Simulation summary

| compound | symmetry | system | theory | remark | result |
|---|---|---|---|---|---|
| TiN(100) (bare) versus OH-terminated a-SiO$_{2}$ at 4.1 per nm² | - | initial uptake of RuO4 after the inhibitor butyl(dimethylamino)dimethylsilane (100 Pa; a full layer wherever it stays), precursor at 10 Pa | transition-state theory on rev-vdW-DF2//r²SCAN+rVV10 (no better than guessing on published processes) | this method missed its lab check on sticking probabilities; first steps on ideal surfaces, not a film's selectivity; one patch of a glass that a learned potential made; the limits are for a further step that takes 1 s or no time; the slab has a lower form; this approach missed its lab check on selectivity; uptake on SiO2 may be too high; uptake on TiN(100) may be too high | lower bound of log10 of the TiN(100)-to-SiO$_{2}$ uptake-rate ratio at 350 °C 6.7; upper limit of the base-10 logarithm of the uptake rate on TiN(100) relative to SiO$_{2}$ at 350 °C 9.7 |
| a-In–Ga–Zn–O with cation ratio In:Ga:Zn = 4:2:3 | - | In atom (bonded to 5 O at 2.03 to 2.21 Å), defect-free, quenched sample 5 | r2SCAN meta-GGA | such values missed their lab check, which had only other elements; a learned potential made the glass | quadrupole coupling constant C_Q of ¹¹⁵In -219 MHz; asymmetry parameter of the nuclear quadrupole interaction 0.49 |
| MgO | Fm-3m | Na on Mg's site next to a vacancy of Mg, in its lowest form at each charge | DD-r²SCAN | the supercell may bias an open shell's anisotropy; not checked against measurements | lowest principal value of the elastic dipole tensor for q = +1, E$_{F}$ = E$_{VBM}$ (positive = expansive) 8.7 eV; middle of the three eigenvalues of the elastic dipole P, charge state q = +1, Fermi level pinned at the VBM, P > 0 for expansion 10.3 eV; maximum eigenvalue of the elastic dipole tensor P$_{ij}$ for q = +1 and E$_{F}$ = E$_{VBM}$ (positive = expansive) 10.9 eV |
| aqueous Si-Cl bond hydrolysis in the halogen-etched Si model cluster Si(SiH$_{3}$)$_{3}$-Cl | - | 3 further explicit waters, in pure water, associative path | ωB97M-V/SMD//B3LYP-D4 | this method missed its lab check; no saddle was found, so a constrained structure stands in for it | electronic energy change from the separated reactants to the first transition state (forming the Si-O bond) -17.8 kJ mol⁻¹ |